Simulation summary

DFT (PBEsol) run on Ir₄Ag₂Rh in No. 63 finished: ΔE_f = 0.26 eV per atom